Calculated properties

[harmonic transition-state theory on rev-vdW-DF2] step AlH(CH3)2* + CuI* → AlH(CH3)2I* + Cu* on θ-CuAl2(101) terminated by Al/Cu (remark: this method missed its lab check on barriers; a bond is so stretched that an adsorbate may be little more than its pieces): log10 of the backward rate constant in s⁻¹ (300 °C, per site at unit coverages) = 7.1
[r2SCAN+rVV10//rev-vdW-DF2] reaction cyclo[C(CH2CH3)CH2CH2CHCH]* → EtCpH* + H* on Al-terminated Ni2Al3(10-11), EtCpH: 1-ethylcyclopentadiene (remark: the same calculation in rev-vdW-DF2 missed its lab check): activation barrier from the adsorbed reactant = 1.16 eV
[DFT-r2SCAN] 2H-WSe2 (P63/mmc), vacancy of Se next to interstitial H, 2H polytype, at the measured lattice, charge 0, Cs symmetry, local vibrational mode: the 2nd highest of 3, an asymmetric W-H-W stretch: share of the mode's kinetic energy (on the defect's H) = 0.99, angle of the motion from the c axis (for the defect's H) = 84 degrees
[PBEsol on HSE06 geometries] 4H-SiC, pair made of vanadium at the Si position and P at the Si position, 4H polytype, charge 0, spin 1, on the quasi-cubic site of Si and the quasi-cubic site of Si, about C1 symmetry, nucleus: Si with 4 C at 1.84 to 1.90 Å, 3.09 Å from the atom with the most spin, mean of 2 alike: net spin on the atom (in its Voronoi cell) = 0.013 electrons
[PBE0-D3(BJ)/SMD//B3LYP-D4] Ga–O scission reaction between HF and a water-solvated gallium silicate cluster (Ga(OH)2(H2O)-OSi(OH)3), 3 extra explicit H2O, [etchant] = 1 M, incoming ligand coordinates to the metal first (remark: this method missed its lab check; the metal has fewer neighbors than in many solids, so may react far more easily than its film; the metal may hold too few waters; ωB97M-V's barriers on metals are below measured ones; forms with a further bridge, which can be much lower, were left out): Gibbs energy barrier at 25 °C (largest rise from the reactants or any minimum reached first) = 36.4 kJ/mol, log10 of the Eyring rate per bond in s⁻¹ (25 °C, 1 mol/L of etchant) = 6.4
[ωB97M-V//ωB97X-D3(BJ)] gas-phase dissociative electron attachment e⁻ + Mo(CO)5(SMe2) → Mo(CO)5⁻ + Me2S (remark: not checked against measurements): thermochemical threshold energy at 0 K = -0.44 eV
[DFT-r2SCAN] amorphous Ga-Zn oxide (Ga:Zn = 2:1), O atom (bonded to 3 Ga; 3.67 Å from the defect) at an O vacancy (charge +2; the missing O was bonded to 3 Ga; nearest metals Ga at 1.7 Å, Ga at 1.9 Å, Ga at 2.5 Å, Ga at 3.3 Å and Zn at 3.3 Å) (remark: not checked against measurements; a learned potential made the glass; includes a lasting rearrangement of the glass; without the cell's charged background, about 0.2 eV higher per unit of positive charge; with the core hole its sign may differ): initial-state O 1s binding-energy shift (relative to its element's mean in the defect-free film) = -0.61 eV, initial-state O 1s binding-energy shift (relative to the same atom without the defect) = -0.10 eV
[DFT-r2SCAN] TaN (Fm-3m, No. 225), isolated 0.78 nm thick (110) slab, 5-layer slab (remark: magnetic here, unlike the bulk, perhaps spuriously): relaxed interlayer spacing (layers 1 and 2 from the top) = 1.421 Å, relaxed interlayer spacing (layers 2 and 3 from the top) = 1.594 Å, relaxed interlayer spacing (layers 3 and 4 from the top) = 1.594 Å
[ωB97X-D3(BJ)] the transition state of the gas-phase ligand exchange Ni(CH2CHCH2)Cp + Al(C2H5)3 → Ni(C2H5)Cp + Al(CH2CHCH2)(C2H5)2, singlet path, step 1 of 2 (remark: spin-contaminated): magnitude of the imaginary frequency = 140 cm-1, Ni-Al distance (additional bond between the two reactants) = 2.59 Å, Ni-Al Mayer bond order (additional bond between the two reactants) = 0.20, total Hirshfeld charge on the first reactant's atoms = 0.21 e, magnitude of the net spin population on the first reactant's atoms = 0.06
[DD-RSH-CAM] tetragonal BaTiO3 (P4mm, No. 99), C interstitial (remark: the perfect host is probably unstable at 0 K; a lower state may be missing; a charge may not be stable; this method missed its lab check): transition level below conduction band (-1/-2) = 0.23 eV
[DD-r2SCAN] cubic Y2O3 (Ia-3, No. 206), Sn at the Y position, yttrium site having 6 oxygen neighbours, mean distance 2.28 Å, excess of spin-up over spin-down worth 0 μB at charge +1 and 1 μB at charge 0 (remark: one charge is never the lowest (negative U)): mass-weighted displacement ΔQ between the charge states (+1/0) = 2.58 amu^½ Å, largest displacement of an atom between the charge states (+1/0) = 0.31 Å
[r2SCAN+rVV10] 2H-MoSe2, Au interstitial: Bader charge of the Au atom (defect charge +1) = 0.04 e, Bader charge of the Au atom (defect charge 0) = 0.08 e
[one-shot HSE06 on r2SCAN+rVV10 orbitals and geometries] a free-standing (110) film of 6 cation layers cut from rutile (P42/mnm) TiO2, 2×1 cell, bare, doped with 1 Sr for Ti and 1 O vacancy per 38 Å² cell, dopants in the outermost cation layer (remark: the same calculation in r2SCAN+rVV10 missed its lab check): segregation energy from the film's middle (negative if favorable) = -1.443 eV per Sr
[r2SCAN+rVV10] α-cristobalite SiO2(101) with a single-silanol density of 4.9 nm⁻², band of the symmetric C-H stretch of CH3 bonded to O (one mode per cell) at the reacting site after the step O-H* + Hf(MeCp)2Me(OMe) → O-Hf(MeCp)Me(OMe)* + MeCpH, A_cell = 1.6 nm² (remark: such values missed their lab check in r2SCAN+rVV10; the product may have lower forms): harmonic wavenumber = 2986 cm-1, anharmonic wavenumber (Morse estimate) = 2855 cm-1, harmonic wavenumber with D in place of H = 2137 cm-1
[G0W0@ωB97X-D3(BJ)//ωB97X-D3(BJ)] gaseous GeH2, name: germylene: binding energy of occupied level 1 (counted from the highest, with levels of like energy grouped) = 9.5 eV, binding energy of occupied level 2 (counted from the highest, with levels of like energy grouped) = 11.7 eV, binding energy of occupied level 3 (counted from the highest, with levels of like energy grouped) = 17.5 eV
[r2SCAN with semicore states] amorphous Ga2O3, Ga atom (bonded to 5 O at 1.84 to 2.10 Å), undefected host, quenched structure no. 6 (remark: such values missed their lab check; a learned potential made the glass; the sign means little, as η is near 1): quadrupole coupling C_Q of ⁷¹Ga = -17.2 MHz
[DFT-PBEsol] amorphous InGaZnO4 surface with 6.9 OH groups per nm², band of the In-O stretch of OH bonded to In and Zn (mixed with the Al-O stretch of O bonded to Al, Ga and In; Ga-O stretch of O bonded to Al, Ga and In; 2 modes per cell) at the reacting site after the step O-H* + O-AlMe2* → (O)2AlMe* + CH4 (earlier: AlMe3 monomer binds at O-H and loses Me as CH4), A_cell = 1.2 nm² (remark: one small patch, and a learned potential made the glass; another conformer than in r2SCAN+rVV10; the product may have lower forms): mean length of the stretching bonds = 2.080 Å
[r2SCAN+rVV10] m-HfO2 (space group P21/c) with substitutional La at 3.12% of cation sites and H at 1.56% of anion sites, no applied stress, one SQS realization with cell contents Hf31LaO63H: effective coordination number of H = 2.8, mean bond length of H = 2.063 Å
[ωB97X-D3(BJ)] the reactant complex of the gas-phase abstraction Ti(N(CH3)2)2Cl2 + CH3 → Ti(CH3NCH2)(N(CH3)2)Cl2 + CH4, doublet: entropy at 298 K and 1 bar relative to the separated reactants = -117.9 J/(mol K), Ti-C distance (additional bond between the two reactants) = 3.04 Å, Ti-C Mayer bond order (additional bond between the two reactants) = 0.18, total Hirshfeld charge on the first reactant's atoms = -0.05 e, net spin population on the first reactant's atoms = 0.12
[DD-PBE0 on HSE06 geometries] zinc-blende GaAs, pair made of an As-site vacancy and Mg at the Ga position, charge +1, spin 1/2, about C3v symmetry, nucleus: As with 4 Ga at 2.45 to 2.46 Å, 6.03 Å from the atom with the most spin, mean of 6 alike (remark: this charge is never the stable one; not fully relaxed; the isotropic part lacks core polarization): isotropic ⁷⁵As hyperfine coupling a = 15.9 MHz, axial ⁷⁵As hyperfine coupling b (A∥ = a + 2b) = 1.34 MHz
[HSE06 ΔSCF] a-Al2O3/β-Ga2O3(-201), Ga atom (bonded to 5 O at 1.95 to 2.23 Å and 1 Ga at 2.61 Å; 1.9 Å from the defect's centre; 2.1 Å into the β-Ga2O3 from the interface) at an O vacancy (charge 0; 0.8 Å into the β-Ga2O3 from the interface) in a stack (remark: atoms' shifts narrowly missed their lab check; one small model of the interface; the glass has partly ordered): core-level Ga 2p binding-energy shift (relative to the mean line inside the β-Ga2O3 without the defect) = -0.30 eV
[DD-PBE0 on HSE06 geometries] wurtzite GaN, pair made of Zn at the Ga position and Fe at the Ga position, charge 0, spin 2, about C1 symmetry, nucleus: Ga with 4 N at 1.94 to 1.99 Å, 3.19 Å from the atom with the most spin: quadrupole coupling eQVzz/h of ⁶⁹Ga = 13.9 MHz, net spin on the atom (in its Voronoi cell) = 0.005 electrons
[DFT-r2SCAN] interstitial Co in amorphous AlN, q = 0, ensemble mean over amorphous models, lowest-energy site in each (remark: this method missed its lab check; a learned potential made the glass): distance from Co to its nearest atom = 1.90 Å
[DFT-PBEsol] clean Ru(0001), band of the in-plane vibration of H bonded to three Ru (mixed with the up-and-down vibration of H bonded to three Ru; the higher in wavenumber of 2 such; one mode per cell) at the reacting site after the step BH3 → BH2* + H*, A_cell = 1.0 nm² (remark: not checked against measurements; the product may have lower forms): infrared intensity (per cell, field normal to the surface) = 0.2 km/mol